First-principles data

formula  case  method  remark  q(EF = E_VBM), 4H-SiC [e]  q(EF = EC), 4H-SiC [e]
O vacancy near the SiO₂/4H-SiC(11̄00) interface  4.4 Å into the amorphous SiO2 from interface 1, at a site bonded to 2 Si  r2SCAN  one site in one model; shallow levels aren't counted  2  0.00